Calculated properties

We ran RPBE-D3//r2SCAN+rVV10 on B(NMe2)3 adsorbed on α-cristobalite SiO2(101) with 4.9 single silanols per nm² (non-dissociative adsorption, θ = 0.61 nm⁻²) (remark: the same calculation in r2SCAN+rVV10 missed its lab check) and found that its Ead (negative values indicate attraction to the surface) is -0.71 eV.
When SiCl2F2 adsorbed on the silicon-terminated (021) face of the C49 polymorph of TiSi2 (a axis shortest, b axis longest) is calculated with r2SCAN+rVV10//rev-vdW-DF2 (remark: the same calculation in rev-vdW-DF2 missed its lab check), the adsorption energy, with more negative values meaning stronger binding is -0.31 eV and the ΔE_form (ref. HF(g), SiH4(g), HCl(g), H2(g)) is -4.73 eV.
We ran r2SCAN+rVV10//rev-vdW-DF2 on MoOCl4 adsorbed on Mo(321) (remark: the same calculation in rev-vdW-DF2 missed its lab check) and found that its adsorption energy, with more negative values meaning stronger binding is -7.59 eV and its E_f (vs. Mo(s), HCl(g), H2O(g), H2(g)) is -8.28 eV.
When CoCp2 adsorbed on bare Si0.5Ge0.5(100), with buckled dimers (p(2×2)) (non-dissociative adsorption, θ = 0.82 nm⁻²) is calculated with r2SCAN+rVV10 (remark: this method missed its lab check; partly dissociated, with a bond stretched by over 18%; one random arrangement of the alloy), the Ead (negative values indicate attraction to the surface) is -1.89 eV.
When TiCl4/hydroxylated bixbyite Y2O3(111), bridging OH density 3.1 nm⁻² (non-dissociative adsorption, θ = 0.52 nm⁻²) is calculated with ωB97M-V//r2SCAN+rVV10 (remark: not checked against measurements; at best metastable, as a reacted form is lower in r2SCAN+rVV10), the Ead (negative values indicate attraction to the surface) is -3.45 eV.
We ran vdW-DF2 on EtSH adsorbed on bare TiN(111), ending in Ti (non-dissociative adsorption, θ = 1.08 nm⁻²) (remark: the same calculation in r2SCAN+rVV10 missed its lab check; at best metastable, as a reacted form is lower in r2SCAN+rVV10) and found that its Ead (negative values indicate attraction to the surface) is -1.42 eV.
When SiCl3N(CH3)2 adsorbed on Ni-terminated δ-Ni2Si(100) (axes b < a < c) is calculated with r2SCAN+rVV10//rev-vdW-DF2 (remark: the same calculation in rev-vdW-DF2 missed its lab check), the adsorption energy, with more negative values meaning stronger binding is -1.70 eV and the formation energy w.r.t. CH4(g), NH3(g), SiH4(g), HCl(g) and H2(g) is -2.71 eV.
When N2H4 adsorbed on a free monolayer of MoS2 (coverage 0.72 per nm², intact) is calculated with RPBE-D3//r2SCAN+rVV10 (remark: not checked against measurements), the Ead (negative values indicate attraction to the surface) is -0.26 eV.
When atomic F adsorbed on Si-terminated tetragonal MoSi2(112) precovered with 16.9 Si per nm² (1.24 nm² cell) is calculated with r2SCAN+rVV10//rev-vdW-DF2 (remark: the same calculation in rev-vdW-DF2 missed its lab check on clean surfaces; the surface itself rearranges; the layer rearranges into a lower form than its reference; the layer has a lower arrangement that the search missed), the adsorption energy, with more negative values meaning stronger binding is -5.62 eV and the E_ads − E_ads(clean surface), positive if weaker is -0.07 eV.
When H2S adsorbed on Si(100)-(2×1) with one OH and one H per dimer, all OH on the same side of the row (non-dissociative adsorption, θ = 0.85 nm⁻²) is calculated with RPA@PBEsol//r2SCAN+rVV10 (remark: not checked against measurements), the Ead (negative values indicate attraction to the surface) is -0.29 eV.
We ran RPA+rSE@PBEsol//r2SCAN+rVV10 on EtSH adsorbed on β-Si3N4(0001) with 6.0 OH and 6.0 NH per nm² (non-dissociative adsorption, θ = 0.67 nm⁻²) (remark: not checked against measurements; the surface is metastable, as it has a lower form) and found that its Ead (negative values indicate attraction to the surface) is -0.48 eV.
When SiHI3 adsorbed on Si-terminated TaSi2(10-12) is calculated with RPBE//rev-vdW-DF2 (remark: the same calculation in rev-vdW-DF2 missed its lab check), the adsorption energy, with more negative values meaning stronger binding is 0.35 eV and the E_form (ref. HI(g), SiH4(g), H2(g)) is -1.46 eV.
When SiBr4 adsorbed on Si-terminated Mo5Si3(110) is calculated with optB88-vdW//rev-vdW-DF2 (remark: the same calculation in rev-vdW-DF2 missed its lab check), the adsorption energy, with more negative values meaning stronger binding is -0.63 eV and the E_form (ref. HBr(g), SiH4(g), H2(g)) is -3.72 eV.
We ran RPA@PBEsol//r2SCAN+rVV10 on SiH2Cl2 adsorbed on hydroxylated m-ZrO2(-111), 4.5 bridging OH nm⁻² (non-dissociative adsorption, θ = 0.75 nm⁻²) (remark: not checked against measurements; at best metastable, as a reacted form is lower in r2SCAN+rVV10; a bond of the surface opens) and found that its Ead (negative values indicate attraction to the surface) is -1.49 eV.
When Al(N(CH3)2)F2/RhAl(110) (Al/Rh-terminated) is calculated with RPBE//rev-vdW-DF2 (remark: the same calculation in rev-vdW-DF2 missed its lab check), the adsorption energy, with more negative values meaning stronger binding is -1.25 eV and the formation energy relative to Al(s), CH4(g), NH3(g), HF(g) and H2(g) is -1.65 eV.
We ran ωB97M-V//r2SCAN+rVV10 on HNCO adsorbed on hydroxylated α-Al2O3(0001), with 15.3 bridging OH per nm² (coverage 0.73 per nm², intact) (remark: not checked against measurements) and found that its Ead (negative values indicate attraction to the surface) is -0.61 eV.